{"formula": "elemental silicon", "case": "substitutional Co (CoSi), charge -1, spin 1, about Cs symmetry, nucleus: Si with 4 Si at 2.35 to 2.36 Å, 5.93 Å from the atom with the most spin, mean of 4 alike", "xc": "DD-PBE0 on HSE06 geometries", "site spin magnetisation (Voronoi-cell integration) [electrons]": 0.016}